According to DFT-PBE, ordered NiSi$_{0.25}$Ge$_{0.75}$ (space group Pm) has a N(E) within ~0.2 eV of E$_{F}$ of 0.318 states/eV per atom.